Calculated properties

| Formula | Space group | System | Functional | Average volume per atom [Å^3/atom] |
|---|---|---|---|---|
| BiS4Sb3Te2 | Cm | uniaxially strained by -2% along [010] | rVV10 | 28.2 |
| defect chalcopyrite In2Te4Zn | - | - | PET-OMat-S (machine-learned potential) | 35.3 |